Computed values

At the r²SCAN+rVV10 level, the (11-26) face of Bi2Te3-type diindium tritelluride (Te-terminated, with In and Te beneath) shows a surface energy of 0.51 J/m².

At the r²SCAN+rVV10 with HSE06 band edges level, La on Pb's site in galena (PbS) (Fm-3m) (in the growth that favours it most) (remark: further charges may be stable) shows a formation energy with Fermi level at valence band top (charge +1) of -0.48 eV and a formation energy with Fermi level at valence band top (charge 0) of 0.32 eV.

According to r²SCAN+rVV10 with HSE06 band edges, a F_O center in C8H12Br2O4 (P2_1/c, no. 14) (at (0.45, 0.14, 0.26) on a 4e lattice site) has a zero phonon line (electron capture at charge +1) of 3.37 eV, a relaxation energy (electron capture at charge +1) of 0.97 eV, a mean phonon energy (electron capture at charge +1) of 111 meV, a classical barrier to nonradiative capture (electron capture at charge +1) of 1.50 eV, an emission peak if radiative (electron capture at charge +1) of 2.41 eV and an emission width at 300 K (electron capture at charge +1) of 0.78 eV.

According to DD-RSH-CAM, a Si_N center in wurtzite-derived Mg2PN3 (at (0.14, 0.2, 0.55) on the 8b Wyckoff position) (remark: further charges may be stable) has a transition level above valence band (+3/+2) of 1.15 eV, a transition level below conduction band (+3/+2) of 4.87 eV, a transition level above valence band (+2/+1) of 1.86 eV, a transition level below conduction band (+2/+1) of 4.15 eV, a transition level above valence band (+1/0) of 2.03 eV and a transition level below conduction band (+1/0) of 3.99 eV.

According to r²SCAN, the (10-14) surface of GdNiP (P63/mmc) (ending in NiP over 2 Gd) has a tensile surface stress averaged over directions of 0.7 N/m.

According to r²SCAN+rVV10 with HSE06 band edges, a V_Mg center in MgCdGe2As4 (I-4, no. 82) (under the most favorable growth conditions for the defect) has a formation energy with Fermi level at valence band top (charge -1) of 2.30 eV and a formation energy with Fermi level at valence band top (charge -2) of 2.54 eV.

According to HSE06, a V_O center in La3YO6 (Ia-3, no. 206) (remark: further charges may be stable) has a zero phonon line (hole capture at charge +1) of 2.92 eV, a relaxation energy (hole capture at charge +1) of 0.76 eV, a mean phonon energy (hole capture at charge +1) of 51 meV, a lower bound on the Huang Rhys factor (hole capture at charge +1) of 15.0, a classical barrier to nonradiative capture (hole capture at charge +1) of 1.54 eV and an emission peak if radiative (hole capture at charge +1) of 2.16 eV.

At the HSE06 level, an O_N center in wurtzite gallium(III) nitride (P6_3mc, no. 186) (remark: shallow levels aren't counted) shows an only stable charge of 1 e.

According to r²SCAN with HSE06 band edges, a N_O center in BZO (R-3c, no. 167) (remark: further charges may be stable) has a transition level above valence band (0/-1) of 1.93 eV and a transition level below conduction band (0/-1) of 2.77 eV.

According to HSE06, an O_i center in X1-yttrium monosilicate has a transition level above valence band (+2/+1) of 0.57 eV, a transition level below conduction band (+2/+1) of 5.95 eV, a transition level above valence band (+1/0) of 0.90 eV, a transition level below conduction band (+1/0) of 5.62 eV, a transition level above valence band (0/-2) of 2.97 eV and a transition level below conduction band (0/-2) of 3.55 eV.

According to r²SCAN+rVV10, the (101) face of BaSnSb2 (I4/mcm, no. 140) (Sb-terminated, with BaSn beneath) has an outer atoms move out from slab middle (Sb) of 0.05 Å.

At the r²SCAN with HSE06 band edges level, langasite-type Ca3Al3NbSi2O14 shows a p type limit above valence band of 1.92 eV.